First-principles data

When the gas-phase electron–TeO2Br collision process yielding the TeO2⁺ fragment ion, a neutral Br atom and 2 free electrons is calculated with PBE0-D3(BJ)//ωB97X-D3(BJ) (remark: not checked against measurements), the 0 K thermochemical threshold energy is 11.65 eV.
We ran ωB97M-V//ωB97X-D3(BJ) on the gas-phase dissociative ionization e⁻ + SnMe2Br → SnMe2⁺ + Br + 2 e⁻ (remark: not checked against measurements) and found that its 0 K thermochemical threshold energy is 10.04 eV.
When the reaction RuClBr(g) + e⁻ → RuCl⁺(g) + Br⁻(g) + e⁻ is calculated with r2SCAN-D4//ωB97X-D3(BJ) (remark: not checked against measurements), the 0 K thermochemical threshold energy is 8.42 eV.
When the gas-phase ion-pair formation e⁻ + BMe2(NMe2) → BMe(NMe2)⁺ + CH3⁻ + e⁻ is calculated with PBE0-D3(BJ)//ωB97X-D3(BJ) (remark: not checked against measurements), the 0 K thermochemical threshold energy is 10.02 eV.
When O⁺ fragment ion production via e⁻ + MoO2Cl → MoOCl + O⁺ + 2e⁻ in the gas phase is calculated with CCSD(T)//ωB97X-D3(BJ) (remark: not checked against measurements; a large triples correction), the 0 K thermochemical threshold energy is 19.83 eV.
We ran ωB97M-V//ωB97X-D3(BJ) on the gas-phase dissociative ionization e⁻ + SnMeI3 → SnI3⁺ + CH3 + 2 e⁻ (remark: not checked against measurements) and found that its 0 K thermochemical threshold energy is 10.39 eV.
When Cl⁺ fragment ion production via e⁻ + ZrCl2I → ZrClI + Cl⁺ + 2e⁻ in the gas phase is calculated with PBE0-D3(BJ)//ωB97X-D3(BJ) (remark: not checked against measurements), the 0 K thermochemical threshold energy is 18.16 eV.
We ran ωB97M-V//ωB97X-D3(BJ) on the gas-phase ion-pair formation e⁻ + NbO(OMe) → NbO⁺ + OCH3⁻ + e⁻ (remark: not checked against measurements) and found that its 0 K thermochemical threshold energy is 9.68 eV.
When the gas-phase dipolar dissociation e⁻ + RhCl(PF3)2 → RhCl(PF3)⁻ + PF3⁺ + e⁻ is calculated with ωB97M-V//ωB97X-D3(BJ) (remark: not checked against measurements), the 0 K thermochemical threshold energy is 10.19 eV.
When the gas-phase dissociative electron attachment e⁻ + Ru(CO)4(CNMe) → Ru(CO)4 + CNMe⁻ (as loosely held pieces) (CNMe: methyl isocyanide) is calculated with ωB97M-V//ωB97X-D3(BJ) (remark: not checked against measurements), the 0 K thermochemical threshold energy is 1.79 eV.
We ran PBE0-D3(BJ)//ωB97X-D3(BJ) on the gas-phase dissociative electron attachment e⁻ + TMDSO → (CH3)2SiHOSi(CH3)2⁻ + H (parent molecule: 1,1,3,3-tetramethyldisiloxane) (remark: not checked against measurements) and found that its 0 K thermochemical threshold energy is 2.86 eV.
When the gas-phase dissociative electron attachment e⁻ + AsH2(vinyl) → AsH(vinyl) + H⁻ is calculated with r2SCAN-D4//ωB97X-D3(BJ) (remark: not checked against measurements), the 0 K thermochemical threshold energy is 2.14 eV.
We ran ωB97M-V//ωB97X-D3(BJ) on the gas-phase dissociative ionization e⁻ + MoCl5(NHMe2) → MoCl5 + HNMe2⁺ + 2 e⁻ (remark: not checked against measurements) and found that its 0 K thermochemical threshold energy is 9.37 eV.
We ran CCSD(T)//ωB97X-D3(BJ) on the reaction IrF(g) + e⁻ → Ir⁺(g) + F⁻(g) + e⁻ (remark: not checked against measurements; includes a large, rough spin-orbit shift; a ground state's spin is unsure) and found that its 0 K thermochemical threshold energy is 9.35 eV.
When the gas-phase dissociative electron attachment e⁻ + SnMe3(NSi2H6) → SnMe3⁻ + NSi2H6 is calculated with B2GP-PLYP-D3(BJ)//ωB97X-D3(BJ) (remark: not checked against measurements), the 0 K thermochemical threshold energy is 2.33 eV.
When the gas-phase dissociative ionization e⁻ + ZrO(OH)2 → Zr(OH)2 + O⁺ + 2 e⁻ is calculated with r2SCAN-D4//ωB97X-D3(BJ) (remark: not checked against measurements; a ground state's spin is unsure), the 0 K thermochemical threshold energy is 21.19 eV.
When H⁺ fragment ion production via e⁻ + BaH2 → BaH + H⁺ + 2e⁻ in the gas phase is calculated with r2SCAN-D4//ωB97X-D3(BJ) (remark: not checked against measurements), the 0 K thermochemical threshold energy is 16.02 eV.
We ran PBE0-D3(BJ)//ωB97X-D3(BJ) on the gas-phase dissociative electron attachment e⁻ + TaCl3(OMe) → TaCl3⁻ + OCH3 (remark: not checked against measurements; a ground state's spin is unsure) and found that its 0 K thermochemical threshold energy is 3.01 eV.
We ran ωB97M-V//ωB97X-D3(BJ) on the gas-phase dissociative electron attachment e⁻ + InMe(NMe3) → In(NMe3) + CH3⁻ (remark: not checked against measurements) and found that its 0 K thermochemical threshold energy is 2.30 eV.
We ran ωB97M-V//ωB97X-D3(BJ) on the gas-phase dissociative electron attachment e⁻ + MoOF3 → MoF3⁻ + O (remark: not checked against measurements; a ground state's spin is unsure) and found that its 0 K thermochemical threshold energy is 4.61 eV.
When the gas-phase dissociative electron attachment e⁻ + RhCp(CO)(CNMe) → Rh(CO)(CNMe) + Cp⁻ (CNMe: methyl isocyanide) is calculated with B2GP-PLYP-D3(BJ)//ωB97X-D3(BJ) (remark: not checked against measurements), the 0 K thermochemical threshold energy is 1.99 eV.
When the gas-phase dissociative ionization e⁻ + SnH2(tBu) → SnH(tBu) + H⁺ + 2 e⁻ is calculated with r2SCAN-D4//ωB97X-D3(BJ) (remark: not checked against measurements), the 0 K thermochemical threshold energy is 15.78 eV.
We ran B2GP-PLYP-D3(BJ)//ωB97X-D3(BJ) on the gas-phase dissociative electron attachment e⁻ + GaCl3(OH2) → GaCl2(OH2)⁻ (as loosely held pieces) + Cl (remark: not checked against measurements) and found that its 0 K thermochemical threshold energy is 1.38 eV.
When the gas-phase dissociative electron attachment e⁻ + Ti(OMe)3 → Ti(OMe)2 + OCH3⁻ is calculated with ωB97M-V//ωB97X-D3(BJ) (remark: not checked against measurements), the 0 K thermochemical threshold energy is 3.08 eV.
We ran ωB97M-V//ωB97X-D3(BJ) on the gas-phase dissociative ionization e⁻ + FeCpH(CO)2 → FeH(CO)2 + Cp⁺ + 2 e⁻ (remark: not checked against measurements; the double hybrid and the other functionals disagree; a ground state's spin is unsure) and found that its 0 K thermochemical threshold energy is 12.27 eV.
We ran r2SCAN-D4//ωB97X-D3(BJ) on the gas-phase dissociative ionization e⁻ + RuCp(allyl)(CO) → RuCp(allyl)⁺ + CO + 2 e⁻ (remark: not checked against measurements) and found that its 0 K thermochemical threshold energy is 8.97 eV.
We ran B2GP-PLYP-D3(BJ)//ωB97X-D3(BJ) on the gas-phase dissociative electron attachment e⁻ + Hdmap → dmap + H⁻ (parent molecule: 1-dimethylamino-2-propanol, dmap: 1-dimethylamino-2-propoxyl radical) (remark: not checked against measurements) and found that its 0 K thermochemical threshold energy is 3.95 eV.
We ran ωB97M-V//ωB97X-D3(BJ) on the gas-phase dissociative ionization e⁻ + Au(N2) → Au + N2⁺ + 2 e⁻ (remark: not checked against measurements; unsure, as CCSD(T) disagrees) and found that its 0 K thermochemical threshold energy is 15.98 eV.
When the gas-phase electron–TeH(NCO) collision process yielding the Te(NCO)⁺ fragment ion, a neutral H atom and 2 free electrons is calculated with PBE0-D3(BJ)//ωB97X-D3(BJ) (remark: not checked against measurements), the 0 K thermochemical threshold energy is 11.17 eV.
When the reaction InCl(NH2)2(g) + e⁻ → In(NH2)2(g) + Cl⁻(g) is calculated with ωB97M-V//ωB97X-D3(BJ) (remark: not checked against measurements), the 0 K thermochemical threshold energy is 0.50 eV.
We ran PBE0-D3(BJ)//ωB97X-D3(BJ) on the gas-phase ion-pair formation e⁻ + LaCp → La⁺ + Cp⁻ + e⁻ (remark: not checked against measurements; a ground state's spin is unsure; an atom's spin-orbit lowering may be too small) and found that its 0 K thermochemical threshold energy is 7.86 eV.
We ran PBE0-D3(BJ)//ωB97X-D3(BJ) on the gas-phase dissociative electron attachment e⁻ + SnMe3(SiH3) → SnMe3 + SiH3⁻ (remark: not checked against measurements) and found that its 0 K thermochemical threshold energy is 1.50 eV.